Calculated properties

hydroxylated α-cristobalite SiO2(101) (single silanols, 4.9 OH/nm²), C atom (in C7H11HfO2; bonded to 3 C and Hf) of the adsorbed product of the step O-Hf(MeCp)2(OMe)* + H2O → O-Hf(MeCp)(OH)(OMe)* + MeCpH (earlier: Hf(MeCp)2Me(OMe) binds at O-H and loses Me as CH4), coverage 0.61 per nm²
functional: HSE06 ΔSCF on r2SCAN+rVV10 geometries
remark: not checked against measurements; the product may have lower forms
core-level C 1s binding-energy shift (relative to C bonded to 3 C and Hf in gaseous Hf(MeCp)2Me(OMe)): 0.72 eV